DFT results

Formula  Space group  System  Functional  Remark  Result
trigonal NiCu5  P-3m1  (11-20) slab, 3.8 Å thick film  DFT (PBEsol)  -  magnetic moment 0.08 μB/atom
hexagonal La3CuSiS7  P6_3  point defect Bi_{Si}, substitution level 1/4  PET-OMat-S (machine-learned potential)  -  substitutional energy 3.03 eV
trigonal Ga6P5As  P31m  point defect C_{P} (site 1 of 2), substitution level 1/15  DFT (r2SCAN)  doubtful  substitutional energy 2.79 eV
orthorhombic Hg3ZnS2Se2  Pmm2  point defect P_{S} (next to 4 Hg), substitution level 1/8  MACE-MPA-0+D3(BJ) (machine-learned potential)  -  substitutional energy 1.10 eV
PbCdSn2Te4  C2/m  -  HISS  -  CBM effective mass 0.15 m₀
rhombohedral Mn2ZnC  R-3m  point defect P_{C}, substitution level 1/7  DFT (r2SCAN)  -  N(E) within ~0.4 eV of E_F 0.468 states/eV per atom; degree of spin polarisation around E_F -29.32 %; maximum site-projected spin moment 2.677 μB
trigonal In6Ga12As3Bi2Sb13  P3  far configuration  PBEsol+D3(BJ)  doubtful: it includes the strain energy of another functional's geometry  pair interaction energy E_int (negative values indicate attraction) -0.037 eV
tetragonal TiNiCu2  P4/nmm  (100) slab, 9.2 Å thick film  hybrid DFT (HSE06)  -  workfunction 3.98 eV